{"formula": "In3SeS3", "sg": "I-43m", "xc": "r2SCAN", "formation energy [eV atom⁻¹]": -0.67}
{"formula": "LiTlCeBr₆", "sg": "#163", "xc": "r2SCAN+rVV10", "formation energy [eV atom⁻¹]": -1.56}